Simulation summary

Y2AuZn7 [P-4m2] was studied in DFT (r2SCAN), where its wavelength of the reflectance dip equals 400 nm and its R at the reflectance dip equals 37 %.
BaPd2Zn [Pmmn] was studied in DFT (r2SCAN), where its wavelength of the reflectance dip equals 440 nm and its R at the reflectance dip equals 41 %.
Within DFT (r2SCAN), BaZn2Ga2 [I4/mmm] is found to have a wavelength of the reflectance dip of 430 nm and a R at the reflectance dip of 50 %.
RhPtSn4 [P4/mmm] was studied in DFT (r2SCAN), where its wavelength of the reflectance dip equals 650 nm and its R at the reflectance dip equals 51 %.
Within DFT (r2SCAN), La3Au2Zn [P4/mmm] is found to have a wavelength of the reflectance dip of 720 nm and a R at the reflectance dip of 59 %.
Within DFT (r2SCAN), MgTaRhIr [F-43m] is found to have a wavelength of the reflectance dip of 510 nm and a R at the reflectance dip of 39 %.
TiF [P3m1] was studied in r²SCAN+U+rVV10, where its wavelength of the reflectance dip equals 540 nm and its R at the reflectance dip equals 28 %.
Within DFT (r2SCAN), Hf3Ni2Ru [P4/mmm] is found to have a wavelength of the reflectance dip of 440 nm and a R at the reflectance dip of 40 %.
ordered Ta0.8Nb0.2Mo [P4/mmm] was studied in DFT (r2SCAN), where its wavelength of the reflectance dip equals 490 nm and its R at the reflectance dip equals 49 %.
Within DFT (r2SCAN), NbPdPt [Pmmm] is found to have a wavelength of the reflectance dip of 480 nm and a R at the reflectance dip of 53 %.
ZrCu4Ag [F-43m] was studied in DFT (r2SCAN), where its wavelength of the reflectance dip equals 510 nm and its R at the reflectance dip equals 48 %.
Within DFT (r2SCAN), Co4AlSe8 [F-43m] is found to have a wavelength of the reflectance dip of 440 nm and a R at the reflectance dip of 32 %.